Calculated properties

Q: What does r²SCAN-D4//ωB97X-D3(BJ) give for the gas-phase dissociative ionization e⁻ + SbCl2(NMe2) → SbCl(NMe2)⁺ + Cl + 2 e⁻ (remark: not checked against measurements)?
A: The thermodynamic threshold (T = 0 K) is 10.27 eV.

Q: What does r²SCAN-D4//ωB97X-D3(BJ) give for the gas-phase dissociative electron attachment e⁻ + Nb(NtBu)H → Nb(NtBu) + H⁻ (remark: not checked against measurements)?
A: The thermodynamic threshold (T = 0 K) is 2.09 eV.

Task: estimate the CCSD(T)//ωB97X-D3(BJ) result for the gas-phase dissociative ionization e⁻ + RuMeCl3 → RuMeCl2 + Cl⁺ + 2 e⁻ (remark: not checked against measurements; some of this molecule's thresholds have a large triples correction; a ground state's spin is unsure).
Answer: thermodynamic threshold (T = 0 K) 15.39 eV

Q: What does ωB97M-V//ωB97X-D3(BJ) give for the Cl-loss channel forming WF2Cl2⁻ in DEA to gaseous WF2Cl3 (remark: not checked against measurements)?
A: The thermodynamic threshold (T = 0 K) is 0.66 eV.